Computed values

* Ba$_{3}$SiCl$_{2}$ in Immm, #71, tellurium substituting for chlorine, site fraction 1/10: r²SCAN substitution energy 0.92 eV
* CdC$_{2}$O$_{4}$ in P2$_{1}$/c, #14, germanium substituting for carbon, site fraction 1/8: PBEsol+D3(BJ) (remark: doubtful: it includes the strain energy of another functional's geometry) substitution energy 1.05 eV
* HfZrS$_{2}$Se$_{2}$, tellurium substituting for sulfur (next to 2 Hf and 1 Zr) in a sheet, site fraction 1/12: GGA-PBEsol substitution energy 1.23 eV
* Sb$_{6}$S$_{2}$Te$_{7}$ in C2/m, #12, phosphorus substituting for tellurium (site 2 of 4), site fraction 1/21: PBEsol+D3(BJ) (remark: doubtful: it includes the strain energy of another functional's geometry) substitution energy 1.13 eV
* Hf$_{2}$PtAl$_{2}$ in P4/mbm, #127, zinc substituting for aluminum, site fraction 1/16: MACE-MPA-0 (machine-learned potential) substitution energy 0.27 eV
* Ga$_{6}$TeSe$_{2}$S$_{3}$ in P3m1, #156, mercury substituting for gallium (site 3 of 6), site fraction 1/18: r²SCAN+D3(BJ) substitution energy 1.53 eV
* Ti$_{5}$Rh$_{3}$ in P4/mmm, #123, hafnium substituting for titanium (site 1 of 3), site fraction 1/20: GGA-PBEsol substitution energy 0.06 eV
* MgCd$_{2}$ZnTe$_{4}$ in Pm, #6, aluminum substituting for zinc, site fraction 1/4: GGA-PBEsol (remark: doubtful) substitution energy 0.86 eV
* Ni$_{3}$C in R$\bar{3}$c, #167, silicon substituting for carbon, site fraction 1/8: AM05 (remark: doubtful: it includes the strain energy of another functional's geometry) substitution energy 0.77 eV
* Nb$_{2}$Ni$_{2}$GeSi in P4mm, #99, titanium substituting for niobium (next to 4 Ge, 4 Nb, 4 Ni and 1 Si), site fraction 1/8: MACE-MPA-0 (machine-learned potential) substitution energy -0.27 eV
* MgCu$_{2}$SiS$_{2}$Se$_{2}$ in Fmm2, #42, gallium substituting for silicon, site fraction 1/4: optPBE-vdW (remark: doubtful: it includes the strain energy of another functional's geometry) substitution energy -0.10 eV
* Ga$_{2}$AlAsSe$_{3}$ in Cm, #8, mercury substituting for aluminum, site fraction 1/6: GGA-PBEsol substitution energy 1.66 eV
* Zr$_{2}$GaSb$_{3}$ in P$\bar{4}$m2, #115, tungsten substituting for zirconium, site fraction 1/8: PET-MAD-S 1.6 (machine-learned potential) substitution energy 2.81 eV
* In$_{5}$Ga$_{2}$P$_{5}$As$_{2}$ in Cm, #8, germanium substituting for gallium (next to 4 P), site fraction 1/6: PET-MAD-S 1.6+D3(BJ) (machine-learned potential) substitution energy 1.21 eV
* stannite Cu$_{2}$HgSiTe$_{4}$, zinc substituting for silicon, site fraction 1/4: HSE06 (remark: doubtful: it includes the strain energy of another functional's geometry) substitution energy 0.30 eV
* W$_{3}$MoSe$_{3}$Te$_{5}$ in P3m1, #156, antimony substituting for tungsten (next to 6 Se), site fraction 1/9: r²SCAN (remark: doubtful: it includes the strain energy of another functional's geometry) substitution energy 2.83 eV
* Ba$_{2}$Mg$_{6}$Ge$_{3}$ in P31m, #157, silicon substituting for germanium, site fraction 1/9: GGA-PBEsol substitution energy 0.42 eV
* Ir$_{3}$In$_{7}$ in Im$\bar{3}$m, #229, ruthenium substituting for iridium, site fraction 1/12: r²SCAN (remark: doubtful: the k-mesh, or the interpolation on it, may be too coarse) substitution energy 0.92 eV
* Ag2Al2STe3 in C2, P substituting for S, 1 in 6: vdW-DF3-opt2 (remark: doubtful: it includes the strain energy of another functional's geometry) substitution energy 1.75 eV
* BaIrGe in P2$_{1}$3, #198, calcium substituting for barium, site fraction 1/8: GGA-PBEsol substitution energy 0.06 eV
* Ruddlesden–Popper Ba$_{3}$Sn$_{2}$O$_{7}$, indium substituting for tin, site fraction 1/4: HSE06 (remark: doubtful: the cell isn't fully relaxed) substitution energy 2.83 eV
* Zn$_{4}$SSe$_{2}$Te in Amm2, #38, mercury substituting for zinc (next to 2 Se and 2 Te), site fraction 1/16: r²SCAN+D3(BJ)-ATM+SOC (remark: doubtful: it includes the strain energy of another functional's geometry) substitution energy 1.33 eV
* Ta$_{3}$ZnC$_{2}$ in P6$_{3}$/mmc, #194, nitrogen substituting for carbon, site fraction 1/16: r²SCAN substitution energy -0.56 eV
* layered Li$_{2}$Ti$_{3}$O$_{7}$, tantalum substituting for titanium (site 3 of 3), site fraction 1/12: SOGGA (remark: doubtful: it includes the strain energy of another functional's geometry) substitution energy 1.49 eV
* SrHfO3 in Cmcm, In substituting for Sr (4-fold site), 1 in 8: vdW-DF-C09 (remark: doubtful: it includes the strain energy of another functional's geometry) substitution energy 5.55 eV
* L12 Ni$_{3}$Al, manganese substituting for aluminum, site fraction 1/8: r²SCAN substitution energy 1.06 eV
* cubic BN, lead substituting for boron, site fraction 1/27: LDA (remark: doubtful: it includes the strain energy of another functional's geometry) substitution energy 16.41 eV
* V$_{4}$MoCr$_{3}$ in Pmmm, #47, iron substituting for chromium (14-fold site), site fraction 1/12: vdW-DF2 (remark: doubtful: it includes the strain energy of another functional's geometry) substitution energy -0.48 eV
* MgLa$_{2}$MnO$_{6}$ in R$\bar{3}$, #148, lithium substituting for magnesium, site fraction 1/4: HSE06 (remark: doubtful: it includes the strain energy of another functional's geometry) substitution energy 4.13 eV
* Hf$_{3}$ZrSSe$_{7}$ in P3m1, #156, bismuth substituting for selenium (site 7 of 7), site fraction 1/21: optB88-vdW (remark: doubtful: it includes the strain energy of another functional's geometry) substitution energy 2.93 eV
* Ti$_{5}$Ta in P$\bar{6}$2m, #189, hafnium substituting for tantalum, site fraction 1/6: GGA-PBEsol substitution energy -0.16 eV
* SrV$_{3}$O$_{7}$ in Pmmn, #59, indium substituting for vanadium (10-fold site), site fraction 1/12: r²SCAN substitution energy 4.31 eV